crystal & space group & case & method & remark & result \\
\hline
α-cristobalite SiO2(101) surface with 4.9 single silanol groups per nm² & - & C atom (in C5H5FeO3; bonded to H, O and 2 C; one of 2 alike) of the adsorbed product of the step O-Fe(C5H5)* + O3 → O-Fe(C5H5O3)* (earlier: FeCp2 binds at O-H and loses Cp as CpH), adsorption density 0.61 nm⁻² & PBEsol ΔSCF on r²SCAN+rVV10 geometries & its lab check passed, but had no case like this; the product may have lower forms; less sure, as electrons probably drifted into a level that the hole pulls down & C 1s core-level binding energy (CLBE, from the surface's pre-adsorption vacuum level, aligned to one measured peak) 292.05 eV \\
amorphous In-Zn oxide (In:Zn = 1:5) & - & Zn atom (bonded to 4 O; 3.93 Å from the defect) at an O vacancy (charge 0; the missing O was bonded to 1 In and 3 Zn; nearest metals Zn at 1.3 Å, Zn at 1.5 Å, Zn at 2.1 Å, In at 2.6 Å and In at 3.4 Å) & LAK on r²SCAN geometries & such values missed their lab check; a learned potential made the glass; includes a lasting rearrangement of the glass & ⁶⁷Zn quadrupole coupling constant (C_Q) -12.6 MHz \\
bixbyite indium(III) oxide & Ia-3 & pair made of the oxygen self-interstitial and a hafnium-for-indium substitution, q = -1, point group C1 & RPBE at r²SCAN's lattice & - & length of the O–Hf bond at the defect center in a supercell of 80 lattice sites with single-k-point sampling 2.022 angstrom \\
low-density a-InGaZnO4 (ρ = 4.75 g/cm³) & - & O atom (of a hydroxyl; neighbours Ga at 1.89 Å (which has 4 O), In at 2.17 Å (5 O); H at 0.977 Å; 0.98 Å from the defect) at interstitial H (charge +1; as a hydroxyl; nearest metals Ga at 2.5 Å, Ga at 2.7 Å, In at 2.8 Å, Ga at 3.3 Å and Ga at 3.9 Å) & r²SCAN with half a core hole & such values missed their lab check; a learned potential made the glass; includes a lasting rearrangement of the glass & E_onset(with defect) − E_onset(without defect) for the same atom's O K-edge absorption 1.46 eV; defect-induced shift of the same atom's O K-edge absorption centroid 1.41 eV \\
hafnium orthosilicate (HfSiO4) & I4_1/amd & carbon-for-oxygen substitution & DFT (r2SCAN) & the spin is unsure; this charge state isn't settled & local magnetic moment on the C atom in charge state +1, within its PAW sphere 0.44 Bohr magnetons; local magnetic moment on the C atom in charge state 0, within its PAW sphere 0.78 Bohr magnetons \\
gas-phase dissociative ionization e⁻ + PtCl2(cod) → PtCl(cod) + Cl⁺ + 2 e⁻ & - & cod: 1,5-cyclooctadiene & PBE0-D3(BJ)//ωB97X-D3(BJ) & not checked against measurements & thermochemical threshold at 0 K 16.65 eV \\
hydroxylated m-HfO2(-111) termination (per nm²: 2.3 terminal OH, 2.3 μ-OH, 2.3 H2O) & - & O atom (in C9H21O3Ti; bonded to C and Ti, and to Hf of the surface) of the adsorbed product of the step O-H* + Ti(OiPr)4 → O-Ti(OiPr)3* + iPrOH, adsorption density 0.76 nm⁻² & PBEsol ΔSCF on r²SCAN+rVV10 geometries & not checked against measurements; the product may have lower forms & O 1s BE shift vs. O bound to C and Ti in TTIP vapor -0.48 eV \\
otherwise clean silicon (001)-(2×1) surface & - & reaction AsH* → As* + H* (decomposition of an adsorbed fragment; the group's H moves to a surface Si atom that is two bonds from its site) bridging the two atoms of one dimer (Si and Si), 2.36 nm² slab cell & rev-vdW-DF2//r²SCAN+rVV10 & r2SCAN+rVV10 missed its lab check on barriers; a spin crossing wasn't calculated; the path was followed in a higher electronic state & ΔE‡ 0.59 eV \\
2H-molybdenum ditelluride & P6_3/mmc & zinc-for-molybdenum substitution & hybrid DFT (HSE06) & this charge state isn't settled & shortest Zn–Te bond length, q = -2 2.65 angstrom; zinc displacement from the lattice site in the -2 charge state 0.97 angstrom; shortest Zn–Te bond length, q = -3 2.74 angstrom; zinc displacement from the lattice site in the -3 charge state 0.12 angstrom \\
amorphous In-Ga-Zn oxide (In:Ga:Zn = 1:3:6) & - & O atom (bonded to 3 Ga; 3.33 Å from the defect) at interstitial H (charge -1; as a hydroxyl; nearest metals Ga at 2.5 Å, Zn at 2.5 Å, In at 3.0 Å, In at 3.0 Å and Ga at 3.0 Å) & LAK on r²SCAN geometries & such values missed their lab check; a learned potential made the glass; it may ionize in a larger cell; metals trap two of the electrons, and in HSE06 such forms are almost never as stable as charge +1 & nuclear quadrupole coupling constant C_Q of ¹⁷O 5.41 MHz \\
pristine Mo(110) & - & Mo atom (bonded to 4 N, and to 3 Mo of the surface) of intact adsorbed Mo(NMe2)4, adsorption density 0.89 nm⁻² & RPBE ΔSCF on r²SCAN+rVV10 geometries & not checked against measurements; partly dissociated, with a bond stretched by over 18%; less sure for a transition metal in a compound & core-level Mo 3d5/2 binding-energy shift (relative to Mo bonded to 4 N in gaseous Mo(NMe2)4, after adding the adsorbate-free surface's work function) -0.67 eV \\
transition state in the aqueous cleavage of the Zn-O bond of Zn(OH)(H2O)2-OZn(OH)(H2O)2 (a cluster model of an oxide of In, Ga, Zn or Sn, such as IGZO or ITO) by acid hydrolysis with H3O⁺ & - & 3 further explicit waters, etchant at 1 mol/L, hydrolysis; at this point: Zn-O breaks & B3LYP-D4/C-PCM & - & d(Zn–O) for the bond to the leaving group 2.639 angstrom \\